Compound	Space group	Theory	Near-Fermi-level density of states (DOS, window half-width ≈ 0.2 eV) [states/eV per atom]
TiNbMoSi6	P2	GGA-PBE	0.334